First-principles data

B<sub>8</sub>CrV<sub>11</sub> (P2/m) by DFT (r2SCAN) -> average Bader charge of V 0.93 e, average Bader charge of Cr 0.26 e, average Bader charge of B -1.30 e
ordered Ta<sub>1.5</sub>Nb<sub>0.5</sub>W (P4/mmm) by DFT (r2SCAN) -> average Bader charge of Ta 0.46 e, average Bader charge of Nb 0.13 e, average Bader charge of W -0.75 e
C13H12O3 (P21) by r2SCAN+rVV10 -> average Bader charge of C 0.17 e, average Bader charge of H 0.11 e, average Bader charge of O -1.18 e
AgI<sub>4</sub>NaSn (Imma) by r2SCAN+rVV10 -> average Bader charge of Na 0.86 e, average Bader charge of Ag 0.37 e, average Bader charge of Sn 0.98 e, average Bader charge of I -0.55 e